Calculated properties

compound & space group & case & experimental value & functional & remark & result \\
\hline
AlB2-type NbB2 & P6/mmm, #191 & - & - & optB88-vdW & without LO-TO splitting & top zone-centre optical mode 750 cm-1 \\
NaAuH2O2 & Pm, #6 & - & - & DFT (PBE) & - & DOS near E_F (about ±0.2 eV) 0.109 states/eV per atom \\
α-cristobalite SiO2 & P41212 & +1.2% uniaxial strain along [100] & unstrained SiO2 (amorphous, fused silica): band gap 8.9 eV & PBE0@PBE & - & theoretical E_g 8.1 eV \\
GaB3N3P & P3m1, #156 & - & - & r²SCAN+D3(BJ) & - & enthalpy of formation 0.1 eV per atom \\
MgZnSi2Sb4 & I-4, #82 & - & - & MACE-MPA-0 (machine-learned potential) & - & elastic stiffness coefficient c44 21.64 GPa \\
SnSi5 & P3m1, #156 & +0.5% equibiaxial strain in (0001) & - & PBE0 & doubtful: the step to a band edge, which was taken from another method's bands, may not hold here & theoretical E_g 1.6 eV \\
SnSiO4 & Pc, #7 & +3% uniaxial deformation along [010] & - & DFT (r2SCAN) & - & CBM effective mass 0.57 m₀ \\
La2MnHfO6 & P4/mmm, #123 & pressure: 1.5 GPa & - & DFT (PBEsol) & - & DOS near E_F (about ±0.2 eV) 0.379 states/eV per atom; spin polarization P close to the Fermi level -50.21 %; maximum atom-resolved spin moment 2.270 μ_B \\